{"formula": "Co6HfZn5", "case": "(010) slab, film thickness ~12 Å, {110}-oriented with respect to the parent cubic axes, Li in place of the outermost Zn", "xc": "r²SCAN", "remark": "doubtful: the run may have ended in a false, metastable or unconverged electronic or spin state", "magnetic moment [μB per atom]": 0.2}